Calculated properties

detailed balance with unit sticking on optB88-vdW//rev-vdW-DF2 predicts that CH₃C(CH₂)CH₃ on Al-terminated NiAl(100) (remark: the same calculation in rev-vdW-DF2 missed its lab check on binding energies) has a log10 k_des (s⁻¹) at 200 °C of -0.1, a log10 k_des (s⁻¹) at 300 °C of 2.9 and a log10 k_des (s⁻¹) at 400 °C of 5.0.

HISS gives an O vacancy with added 2 F near the interface of Al-doped HfO2/SiO2 on Si(001) (0.5 Å into the amorphous SiO2 from interface 2, the first interface of SiO2 with HfO2) (remark: one site in one model; not checked against measurements) an energy of the passivation reaction with respect to free F₂ molecules, for a Fermi level at the center of the Si bandgap (negative values exothermic) of -9.02 eV and a passivation reaction energy (negative if exothermic) from 2 HF, releasing H2 (Fermi level at mid-gap of Si) of -2.94 eV.

r²SCAN predicts that an ordered alloy with Si on 1 of 8 As sites in GaAs (F-43m) (neutral Ga8As7Si cell of symmetry F-43m, in shear on (111) along [11-2], other stresses relaxed) has an energy increase ΔE relative to the unsheared crystal at 1.4% shear strain of 0.4 meV per atom, an energy increase ΔE relative to the unsheared crystal at 3.5% shear strain of 2.5 meV per atom, an energy increase ΔE relative to the unsheared crystal at 7% shear strain of 10.0 meV per atom, an energy increase ΔE relative to the unsheared crystal at 10.5% shear strain of 22.3 meV per atom, an energy increase ΔE relative to the unsheared crystal at 14% shear strain of 39.1 meV per atom and an energy increase ΔE relative to the unsheared crystal at 17.5% shear strain of 60.1 meV per atom.

r²SCAN ΔSCF predicts that an O atom (neighbours Ga at 1.89 Å (which has 3 O), Ga at 1.89 Å (4 O), Zn at 1.95 Å (4 O); 3.06 Å from the defect) at an O vacancy (charge 0; the missing O was bonded to 3 Ga; nearest metals Ga at 1.3 Å, Ga at 1.8 Å, Ga at 2.9 Å, Zn at 3.4 Å and Ga at 3.5 Å) in amorphous Ga-Zn oxide (Ga:Zn = 2:1) (remark: not checked against measurements; a learned potential made the glass; includes a lasting rearrangement of the glass) has a ΔBE(O 1s) relative to the O mean in the defect-free film of -0.46 eV.

a mean-field microkinetic model on rev-vdW-DF2 (worse than guessing on published processes) predicts that thermal atomic layer deposition of nickel on Ni(111) from bis(cyclopentadienyl)nickel, then O₂, then H₂ (doses: 10 Pa for 2 s then 100 Pa for 10 s then 100 Pa for 10 s, with 5 s purges) (remark: this model missed its lab check; may miss an oxide, with no Hubbard U; the model has no sink for the precursor's carbon, so any that stays limits growth; self-limited growth) has a net Ni growth per cycle at 300 °C of 1.7 atoms/nm² and a net Ni growth per cycle at 400 °C of 1.7 atoms/nm².

r²SCAN predicts that an O atom (bonded to 3 In; 2.67 Å from the defect) at an O vacancy with one H 2.4 Å away (charge -1; as H on metal; the missing O was bonded to 1 In and 3 Zn; the metals nearest to the vacant site are In at 1.7 Å, Zn at 1.8 Å, Zn at 2.0 Å, Zn at 2.3 Å and In at 3.3 Å) in a-InZnO (In:Zn = 1:3) (remark: such values missed their lab check; a learned potential made the glass; it may ionize in a larger cell; metals trap two of the electrons, and in HSE06 such forms are almost never as stable as charge +1) has an electric quadrupole coupling constant C_Q of the O-17 nucleus of 4.98 MHz and an EFG asymmetry parameter η of 0.26.

rev-vdW-DF2//r²SCAN+rVV10 gives the reaction Hf* + Cl* + CH3COOH(g) → Hf(CH3COO)* + HCl(g) at a top Hf atom (originally bonded to 4 O and 3 Cl) on chlorinated m-HfO₂(1̄11) with 9.2 Cl/nm² (1.31 nm² cell) (remark: not checked against measurements; includes the strain of a crowded layer; may include a rearrangement of the surface) a reaction energy of the ligand's uptake of -1.18 eV.

harmonic transition-state theory on RPBE//rev-vdW-DF2 gives SiH₂Cl₂* → SiHCl₂* + H* on the Ni-terminated δ-Ni₂Si(100) surface (b < a < c setting) with 5.7 Cl/nm² preadsorbed (1.05 nm² cell) (remark: the layer rearranges into a higher form than its reference, and a lower one may exist) a log10(k1/s⁻¹), forward step, T = 200 °C of 9.8, a log10(k1/s⁻¹), forward step, T = 300 °C of 10.4, a log10(k1/s⁻¹), forward step, T = 400 °C of 10.8 and a log10 kb (s⁻¹ per site, unit coverages) at 300 °C of 9.3.

r²SCAN gives S on Si's site next to interstitial C in diamond cubic Si (Fd-3m) (charge +1, Cs symmetry, local vibrational mode: the highest of 2) a harmonic vibrational wavenumber of 847 cm⁻¹, a harmonic wavenumber for a supercell of 64 lattice sites with single-k-point sampling of 851 cm⁻¹, a harmonic wavenumber ω for the ³⁴S-labeled defect (³⁴S replacing its own ³²S) of 844 cm⁻¹, a harmonic LVM frequency (defect carbon as ¹³C instead of ¹²C) of 820 cm⁻¹ and a harmonic wavenumber for ²⁸Si → ³⁰Si substitution at a site 1.88 Å from the C atom of the defect of 845 cm⁻¹.

r²SCAN gives Hf on La's site next to N on O's site in hexagonal La2O3 (P-3m1) (charge 0, on the O site with 4 La at 2.37 to 2.45 Å, atom: Hf with 1 N at 1.96 Å and 3 O at 2.02 Å, part of the defect) a Hf Bader charge q (ground state) of 2.33 e.

r²SCAN gives a vacancy–La defect pair (V(O)–La(Hf)) in zircon-type hafnium silicate (charge +1) (remark: such values missed their lab check) an oxygen 1s initial-state chemical shift in binding energy, referenced to the perfect host and averaged over the 2 atoms in the highest-valued of 3 distinct sets located 3.3 Å from the centre of the defect of 0.22 eV, a ΔEB(O 1s) w.r.t. perfect bulk (initial-state approx., 1 atom, 3.5 Å from defect center) of 0.82 eV, a ΔEB(O 1s) w.r.t. perfect bulk (initial-state approx., 1 atom, 4.9 Å from defect center) of 0.58 eV and a ΔEB(O 1s) w.r.t. perfect bulk (initial-state approx., 1 atom, 5.1 Å from defect center) of 1.43 eV.

r²SCAN+rVV10 gives the S_O defect near the amorphous HfO₂/1L WS₂ interface (3.0 Å into the amorphous HfO2 from interface 1, at a site bonded to 3 Hf) (remark: one site in one model; includes a wider rearrangement of the stack; not converged with the cell's size; the same calculation in HSE06 missed its lab check) a +4/0 transition energy above the valence-band top of single-layer WS₂ of 0.62 eV.

r²SCAN predicts that Mn on the Ir site at the coincidence interface between IrAl(110) and Ta-terminated TaN(0001) in the WC structure (substituting on the most compressed Ir site, one solute atom per 1.14 nm², matched at 9:16 surface cells, rotated by 5.9°, TaN strained by -0.4% and -4.2%) (remark: not checked against measurements; an idealized interface, with no sites tried inside the TaN) has an E_seg relative to a substitutional site in bulk IrAl (negative if bound) of 0.74 eV.

GGA-PBEsol gives the band of the symmetric C-H stretch of CH3 bonded to Al (one mode per cell) at the reacting site after the step SiMe3* → SiMe2* + Me* (earlier: SiMe3(NMe2) dissociates at its bond to NMe2) on bare Al(111) (1.1 nm² cell) (remark: such values missed their lab check in r2SCAN+rVV10; the product may have lower forms) an ω_harm of 2925 cm⁻¹.

rev-vdW-DF2 on r²SCAN+rVV10 geometries gives one triplet O2 molecule in amorphous GeO₂ network (at one cell's bottleneck, in a ring of 8 Ge and 8 O atoms, centred 2.1 Å from the nearest atom of the undisturbed glass, closest contact O to O 2.54 Å) (remark: not checked against measurements; a learned potential made the glass; the search can miss sites where the gas takes an electron or reacts) a permeation energy barrier ΔE_perm (top of the easiest pathway through the glass, with the free gas as zero) of 0.56 eV and a diffusion barrier (highest point on the lowest-barrier path through the glass, relative to the lowest-energy site) of 0.80 eV.

r²SCAN gives wurtzite AlN with 33.3% Y on the cation sublattice ((0001) film at +1% biaxial strain, one quasi-random Al32Y16N48 cell, lowest unconstrained path found for polarization reversal in 48 formula units) (remark: not checked against measurements) a ferroelectric switching barrier of 25.2 meV per formula unit.

HSE06 on r²SCAN geometries predicts that a Ga atom (bonded to 4 O; 3.73 Å from the defect) at an O vacancy holding one H (charge -1; as H on metal; the missing O was bonded to 1 In, 1 Ga and 1 Zn; nearest metals Ga at 1.5 Å, In at 1.8 Å, Zn at 2.1 Å, In at 3.6 Å and In at 3.6 Å) in amorphous phase of In-Ga-Zn-O with 2:1:1 cation stoichiometry (remark: such values missed their lab check; a learned potential made the glass; it may ionize in a larger cell; metals trap two of the electrons, and in HSE06 such forms are almost never as stable as charge +1) has a C_Q(⁷¹Ga) of -16.9 MHz.

r²SCAN+rVV10 gives the PtSSe/GaS (top/bottom) heterobilayer, AbbA CbA, PtSSe layer sequence Se-Pt-S from below (sites lettered from the bottom, anions in capitals, strained to a common lattice) (remark: not checked against measurements) a valence band maximum with respect to the top-side vacuum level, at 0.20 of the Γ→K distance of -6.648 eV, a contribution of layer 1 from the bottom to the valence band maximum of 8 %, a contribution of layer 2 from the bottom to the valence band maximum of 92 %, a lowest conduction-band energy referred to the vacuum above (at 0.46 of the way from the zone centre to M) of -4.860 eV, a fraction of the CBM probability density in layer 1 from the bottom of 3 % and a fraction of the CBM probability density in layer 2 from the bottom of 97 %.

PBE0-D3(BJ)//ωB97X-D3(BJ) predicts that the gas-phase proton-transfer reaction MoI₄ + HCOOH → Mo(HCOO)I₃ + HI (remark: the same calculation in ωB97M-V missed its lab check on activation energies; the saddle lies below the separated products) has an enthalpy barrier at 298 K with respect to the free reactants on the triplet potential energy surface of 34.5 kJ mol⁻¹.

rev-vdW-DF2 gives Ru(CH3C(O)CHC(CH2)O)(acac) adsorbed on Al/Ru-terminated RuAl(110) (acac: acetylacetonate) a maximum C–C bond distance in the adsorbate of 1.52 Å, a longest Ru–O bond in the adsorbed species of 2.12 Å and a longest C–O bond in the adsorbed species of 1.38 Å.

PBE0-D3(BJ)/SMD//B3LYP-D4 gives wet-etch cleavage of the Ge–O bond of Ge(GeH₃)₂(OH)–OGeH₃ (Ge native-oxide cluster model) by HCl(aq) (3 further explicit waters, etchant at 1 mol/L, its parts already together, associative path) (remark: this method missed its lab check; the change with temperature is unreliable) a log10(k_Eyring/s⁻¹) per bond at 80 °C with 1 mol/L pre-associated etchant of 8.4.

r²SCAN with HSE06 band edges predicts that a Si interstitial (Siᵢ) in ordered In₀.₅Al₀.₅P (P4̄m2) (remark: a lower state may be missing; a charge may not be stable) has a (0/-1) defect level above the top of the valence band of 2.06 eV, a (0/-1) defect level below the bottom of the conduction band of 0.20 eV, a (-1/-2) defect level above the top of the valence band of 2.12 eV and a (-1/-2) defect level below the bottom of the conduction band of 0.14 eV.

PBEsol on HSE06 geometries gives an O vacancy with 2 N in place of 2 O beside it (charge +6; 1.3 Å into the amorphous InGaZn4O7 from the interface; nearest its centre are N at 1.5 Å, N at 1.9 Å and O at 1.9 Å) in a stack of amorphous HfO₂ on an amorphous InGaZn₄O₇ substrate (remark: atoms' shifts narrowly missed their lab check; one small model of the interface; includes a wider rearrangement of the stack; an unsure alignment; atoms move off their sites; the defect has rebonded away from its first site) a change in initial-state O 1s binding energy caused by the defect at one atom 4.7 Å from its centre of 0.26 eV.

r²SCAN gives a N–Hf defect pair (Nᵢ–Hf(Al)) in w-aluminum nitride (charge 0, atom: Al with 5 N at 1.90 to 1.93 Å, 1.9 Å from the defect) an Al Bader charge q (ground state) of 2.43 e and a Δq_Bader(Al) relative to the pristine bulk of 0.03 e.

HSE06 on r²SCAN geometries gives an O atom (bonded to 3 In; 3.56 Å from the defect) at interstitial H (charge +1; as a hydroxyl; nearest metals Zn at 2.3 Å, Zn at 2.5 Å, In at 2.6 Å, In at 2.8 Å and In at 2.8 Å) in amorphous phase of In-Ga-Zn-O with 3:1:1 cation stoichiometry (remark: such values missed their lab check; a learned potential made the glass; includes a lasting rearrangement of the glass) an electric quadrupole coupling constant C_Q of the O-17 nucleus of 5.32 MHz.

rev-vdW-DF2 predicts that SiHCl₃(ads) on CoSi(100) (Co/Si-terminated, precovered with Cp at 1.9 × 10¹⁴ cm⁻²) (1.56 nm² cell) has a q_Bader(ads) of -0.04 e, a work function shift upon adsorption of -0.07 eV and a maximum harmonic vibrational wavenumber of the adsorbate of 2199 cm⁻¹.

PBEsol ΔSCF on r²SCAN+rVV10 geometries predicts that a C atom (in C4H10AlO; bonded to 3 H and C; one of 2 alike) of the adsorbed product of the step AlMe2(OiPr) → AlMe(OiPr)* + Me* on bare Cu(111) surface (coverage 1.14 per nm²) (remark: its lab check passed, but had no case like this; the product may have lower forms) has a C 1s core-level binding energy relative to EF (calibrated against one experimental peak) of 284.61 eV.

r²SCAN+rVV10 gives adsorbed CpHf(NMe2)3 on an adsorbate-free Ta(110) surface (coverage 0.81 per nm², intact) (remark: partly dissociated, with a bond stretched by over 18%) a d_min(Hf_ads-Ta_surf) of 3.01 Å, a d_min(C_ads-Ta_surf) of 2.28 Å, a largest change in hafnium-carbon bond length on adsorption of 2.377 Å, a largest change in hafnium-nitrogen bond length on adsorption of 0.153 Å and a largest change in C–C bond distance upon adsorption of 0.134 Å.

HSE06-D3(BJ)//r²SCAN+rVV10 predicts that the reaction O-H* + O-Mg(OH)* → (O)2Mg* + H2O (condensation; following O-H* + MgCp2 → O-Mg(C5H5)* + CpH and then O-Mg(C5H5)* + H2O → O-Mg(OH)* + CpH; the grafted Mg is bonded to one O and two OH of the surface) on OH-terminated amorphous SiO₂ (4.1 OH nm⁻²) (1.45 nm² cell) (remark: not checked against measurements; one patch of a glass that a learned potential made; the starting surface has a lower form) has a reaction energy to the separated products of 0.92 eV, a ΔEr to the adsorbed state, before desorption of -0.12 eV and a ΔE for desorption of the volatile product of 1.05 eV.

LAK on r²SCAN+rVV10 geometries gives 2H-MoSe₂ (P63/mmc) containing 2.0×10²¹ cm⁻³ substitutional Sb_Se defects (6.25% of Se sites) (bulk layered crystal, periodic array of neutral dopants, at the undoped r2SCAN+rVV10 lattice, no spin-orbit coupling) (remark: the same calculation in HSE06 missed its lab check) an optical effective mass of the undoped host at the same hole concentration in the rigid-band approximation of 1.05 m_e and an unscreened Drude plasma frequency of the pure host with equivalent rigid-band hole doping of 1.63 eV.

r²SCAN gives a H–Si defect pair (Hᵢ–Si(N)) in beta-silicon nitride (on the N site with 3 Si neighbours at a mean 1.74 Å, net spin 1 μB at charge +1 and 0 μB at charge 0) (remark: one charge is never the lowest (negative U); this method missed its lab check) a (+1/0) defect level above the top of the valence band of 0.82 eV and a (+1/0) defect level below the bottom of the conduction band of 4.17 eV.

DD-r²SCAN predicts that Mg at the Ti position (Mg(Ti)) in rutile (titanium dioxide) (net spin 0 μB at charge 0 and 1 μB at charge -1, in a metastable form at charge -1) (remark: the same atoms are lower as another defect; one charge is never the lowest (negative U); depends on the cell's size) has a (0/-1) defect level above the top of the valence band of 3.03 eV and a (0/-1) defect level below the bottom of the conduction band of 0.44 eV.